HSE06 predicts that Fe3Au8 (C2/m) has an electronic density of states near the Fermi level (within about 0.4 eV) of 0.255 states/eV per atom, a spin polarization near E_F of -13.97 % and a largest on-site spin moment of 3.632 Bohr magnetons.